First-principles data

W2Se3S (Cm), +3% biaxial strain in the (100) plane, other dimensions held by GW (G0W0@PBE) => calculated lowest direct band-gap energy E<sub>dir</sub> 1.738 eV
orthorhombic ruthenium diselenide (Pnnm), [010] axis strained by -2.4%, remaining dimensions unchanged by GW (G0W0@PBE) => calculated lowest direct band-gap energy E<sub>dir</sub> 1.232 eV
tetragonal In<sub>3</sub>GaAl<sub>2</sub>Sb<sub>6</sub> (P-4m2) by DFT-r2SCAN => calculated lowest direct band-gap energy E<sub>dir</sub> 0.577 eV
rhombohedral CdZnTe<sub>2</sub> (R3m) by HSE06@PBE => calculated lowest direct band-gap energy E<sub>dir</sub> 1.544 eV
Pb2SnTiO6 (P4/mmm) by PBE+U => calculated lowest direct band-gap energy E<sub>dir</sub> 2.075 eV
trigonal MgCdTe<sub>2</sub> (P3m1) by HSE06@PBE => calculated lowest direct band-gap energy E<sub>dir</sub> 1.946 eV
InB3N2P2 (Pmm2) by r2SCAN0 => calculated lowest direct band-gap energy E<sub>dir</sub> 2.131 eV
trigonal Sn<sub>3</sub>S<sub>5</sub>Se (P3m1), uniaxial strain ε = -1.5% along [0001] by HSE06@PBE => calculated lowest direct band-gap energy E<sub>dir</sub> 1.950 eV